We ran PBEsol ΔSCF on r2SCAN+rVV10 geometries on a C atom (bonded to 2 H, C and S) of intact adsorbed BuSH on OH-terminated m-HfO2(-111) (terminal OH: 2.3 nm⁻², bridging OH: 2.3 nm⁻²) (areal coverage of 0.76 per square nanometer) (remark: its lab check passed, but had no case like this) and found that its core-level C 1s binding energy (from the vacuum level of the adsorbate-free surface, calibrated to one measured line) is 290.48 eV.